DFT results

r2SCAN+rVV10 predicts that the band of the Hf-O stretch of O bonded to C and Hf (mixed with the rock of CH3 bonded to C; skeletal bend at CH bonded to two C and O; 2 modes per cell) at the reacting site after the step O-H* + Hf(OiPr)4 → O-Hf(OiPr)3* + iPrOH on α-cristobalite SiO₂(101) slab bearing 4.9 single silanols (≡Si-OH) per square nanometer of surface (1.6 nm² cell) (remark: such values missed their lab check in r2SCAN+rVV10; the product may have lower forms) has a lowest harmonic frequency in the band of 558 cm^-1 and a highest harmonic normal-mode frequency within the band of 588 cm^-1.